[r2SCAN+rVV10, against HSE06's band edges] Rb3GaSb2 (Ibam), H_i: defect's deepest level, from the nearer band edge = 0.50 eV, defect's donor level, below the conduction-band bottom = 0.50 eV, defect's acceptor level, above the valence-band top = 0.58 eV, formation energy of interstitial H⁺ at the valence-band top = 0.71 eV
[HSE06] GeSi2O6 (C2/c): calculated band gap = 6.68 eV
[HSE06, as a correction to r2SCAN+rVV10] K2Nb3F9 (C2/m), (001) surface: ionisation energy by HSE06 = 4.47 eV, electron affinity by HSE06 = 2.24 eV
[r2SCAN] La2Ru (Pnma), (0 1 0)-oriented surface: surface energy = 0.78 J/m²
[r2SCAN] Pr2MgSi2 (P4/mbm), (1 1 0)-oriented surface: surface energy = 1.25 J/m²
[r2SCAN] FeTiTaO6 (P4_2nm): energy of formation = -2.76 eV per atom
[HSE06] rock-salt MgSe (Fm-3m): calculated least direct gap = 3.55 eV [observed: MgSe (zinc blende, F-43m): band gap 4.05 eV (300 K)]
[the study of doping limits (r2SCAN+rVV10, against HSE06's band edges)] HfSe2Cl2 (C2/m): n-type doping limit below the conduction-band bottom = -0.02 eV, p-type doping limit above the valence-band top = -0.67 eV
[r2SCAN+U] La18Ni12O41 (Cm), interstitial He: binding energy of one added He atom = -0.73 eV, volume that one added He atom takes up = 4.7 Å³, change of the cell's net moment with one He atom added = 0.00 μB
[HSE06] Li2Ga7 (R3m): calculated band gap = 0.22 eV
[r2SCAN+rVV10] Cd3BeSe4 (I-42m) (remark: no self-trapped carrier was found): hole self-trapping energy = 0.00 eV
[r2SCAN] GaAl2P3 (P3m1): energy of formation = -0.67 eV per atom
[r2SCAN] LiCaAlN2 (P2_1/c): hole self-trapping energy = 0.234 eV, depth of the self-trapped hole's level = 0.87 eV
[HSE06] half-Heusler ScNiBi: calculated band gap = 0.27 eV
[r2SCAN+rVV10] MgRh2Sb (Fm-3m), (2 2 1)-oriented surface: work function = 4.08 eV
[r2SCAN] monoclinic double perovskite Sr2CaMoO6: density = 4.91 g/cm³, energy above competing phases = -23 meV/atom, cohesive energy = 5.76 eV/atom